Calculated properties

At the rev-vdW-DF2//r2SCAN+rVV10 level, the etch step *Ru + *F → RuF(g) (the Ru is an adatom, and takes F from the terrace) on RuAl(110) at a terrace F density of 1.0 per nm² (1.00 nm² cell) (remark: not checked against measurements; its electronic state is in doubt; r2SCAN+rVV10's magnetism here may be an artefact; the open-shell product is less sure) shows a ΔE_r for forming the separated products of 5.57 eV and a ΔE_des of the gaseous product of 5.90 eV.